First-principles data

At the rev-vdW-DF2 level, the band of the bend of SiH bonded to four Si (2 modes per cell) at the reacting site after the step BH3(g) → BH2* + H* (at an adatom and the nearest rest atom (bare Si and bare Si)) on clean Si(111)-2×2 with adatoms (1.5 nm² cell) (remark: the product may have lower forms) shows an intensity-weighted ⟨ν̃_harm⟩ of 543 cm-1.